Calculations on B3 Ga1 N4 (space group Imm2) (at 8 GPa) with rev-vdW-DF2 yield an effective mass of electrons of 0.36 m₀. Calculations on Na1 S2 Sc1 (space group R-3m) with GW (G0W0 from HSE06) yield a calculated direct band gap of 4.783 eV. With DFT-LDA, we obtain for Bi1 Ni1 Pd6 (space group P4/mmm) a magnetization M of 0.11 Bohr magnetons per atom. Calculations on Ba6MgAu (space group I4/mmm) with r²SCAN yield a cell length a of 5.990 angstrom, a c of 22.45 angstrom, a mass per unit volume of 4.309 g/cm^3 and a ⟨d_NN⟩ of 3.743 angstrom.